Pd2CoNi (P-6m2), with the lattice vectors of Fe2CoNi
functional: PBEsol
computed bandgap: 0.0 eV

h-BN (P63/mmc), -2.4% uniaxial strain along [1-100]
functional: GW (G₀W₀@PBE)
computed bandgap: 5.2 eV
measured: unstrained BN (h-BN, P63/mmc): band gap 5.97 eV (approximate)

GeSi3 (Pmn21)
functional: GW (G₀W₀@PBE)
computed bandgap: 1.0 eV

HfSSe (P3m1), +2.4% [11-20]/[1-100] shear strain
functional: PBE+D3(BJ)
remark: doubtful: the gap is so narrow that the bands may be crossed or inverted
computed bandgap: 0.1 eV